DFT results

Ba2TiVO6 in P4/mmm, No. 123 / SevenNet-l3i5 (machine-learned potential) / minimum optical phonon frequency ω_min at the Γ point (imaginary modes negative) -238.8 cm^-1
MoSeTe, nanosheet, isotropic in-plane strain of -2.4% / MACE-MPA-0 (machine-learned potential) (remark: without LO-TO splitting) / highest-frequency Γ mode without LO–TO splitting 310 cm^-1